First-principles data

1T-platinum diselenide, cadmium substituting for platinum (Cd_Pt), site fraction 1/9 by HSE06+D3(BJ) (remark: doubtful: it includes the strain energy of another functional's geometry) => substitution energy 0.9 eV
rhombohedral Ca4Ni [R-3m], cobalt substituting for nickel (Co_Ni), site fraction 1/7 by BEEF-vdW (remark: doubtful: it includes the strain energy of another functional's geometry) => substitution energy 1.0 eV